With DFT (r2SCAN), we obtain for the (112) surface of K14(Se3)(PO4)4 in P1 (remark: perhaps lowered by a distortion) a surface energy σ of 0.29 J/m^2.